DFT results

barium strontium zirconium oxide (BaSrZr2O6) (Pmc2_1) by r2SCAN meta-GGA -> magnetic moment 0.00 μB/atom